Computed values

Formula & Space group & System & Functional & Remark & Formation energy [eV/atom] & expt. \\
\hline
TaTiAlO$_6$ & P4$_2$nm & - & TM & doubtful: it includes the strain energy of another functional's geometry & -3.0 & - \\
SnS & I4/mmm & - & RPA@r2SCAN & doubtful: it includes the strain energy of another functional's geometry & -0.5 & SnS (Pnma): formation enthalpy = -100 kJ/mol (298 K) \\
Sb$_3$InTe$_6$ & R$\bar{3}$m & 17% unlike-species pairs, R$\bar{3}$m ordering & rev-vdW-DF2 & - & -0.2 & - \\
MnCoGe & I4mm & - & RPA@PBEsol & doubtful: it includes the strain energy of another functional's geometry & 0.0 & - \\
AlKTe$_2$ & P4$_2$/m & - & PBEsol & - & -0.7 & - \\
VWSi$_3$C$_5$ & P3m1 & - & PBEsol & - & 0.1 & - \\
ScSbSTe2 & Cm & - & HSE06 & doubtful: it includes the strain energy of another functional's geometry & -0.4 & - \\
HHgOF & Pmn2$_1$ & - & r2SCAN & - & -1.1 & - \\
RhPdBaGe$_2$ & C2 & - & MACE-MPA-0 (machine-learned potential) & - & -0.7 & - \\
Rb2Sn3Te5 & C2/m & - & PBEsol & - & -0.5 & - \\
BiCuPdSeS & Cmc2$_1$ & - & r2SCAN & - & -0.3 & - \\
Ru$_6$BSi$_2$ & P$\bar{6}$2m & - & PBEsol & - & -0.3 & - \\